DFT results

Task: estimate the rVV10 result for a 2D slab of ReMo<sub>4</sub>S<sub>9</sub>Te (space group Cm, No. 8) (2L).
Answer: magnetization M 0.02 Bohr magnetons per atom

Q: What does DFT (r2SCAN) give for substitutional Ga on the Ni site in δ-Ni<sub>2</sub>Al<sub>3</sub> (site fraction 1/12)?
A: The length of lattice vector a is 4.036 Å, the lattice parameter c is 4.880 Å, the average distance from the dopant site to its 11 nearest neighbors is 2.622 Å and the relative change in volume per atom is 1.891 %.

Q: What does MS0 give for Ag<sub>2</sub>AuSr(11-20) surface (space group R3m, No. 160) (t<sub>film</sub> = 9.3 Å)?
A: The work function is 3.67 eV.

Task: estimate the MACE-MPA-0 (machine-learned potential) result for a neutral missing Na atom (16-fold site) in Sn<sub>12</sub>SrNa<sub>10</sub> (space group I-43m, No. 217) (46-atom cell, chemical potentials of the pure elements).
Answer: formation energy 1.11 eV

Task: estimate the hybrid DFT (HSE06) result for Mo<sub>2</sub>Ta<sub>5</sub>(001) surface (space group C2/m, No. 12) (t<sub>film</sub> = 7.2 Å).
Answer: work function 3.70 eV

Q: What does DFT (LDA) give for a neutral missing Ga atom in GaTi<sub>5</sub>Si<sub>2</sub> (space group I4/mcm, No. 140) (32-atom cell, chemical potentials of the pure elements) (remark: doubtful: it includes the strain energy of another functional's geometry)?
A: The formation energy is 4.10 eV.

Q: What does PET-MAD-S 1.6 (machine-learned potential) give for substitutional Cd on the In site (site 1 of 2) in ordered In<sub>0.5</sub>Al<sub>0.5</sub>P (space group Aem2, No. 39) (site fraction 1/8)?
A: The energy of substitution is 0.72 eV.

Task: estimate the rev-vdW-DF2 result for ordered Al<sub>0.25</sub>Ga<sub>0.75</sub>Te<sub>0.25</sub>Se<sub>0.25</sub>S<sub>0.5</sub> (space group Cm, No. 8).
Answer: enthalpy of formation -0.62 eV/atom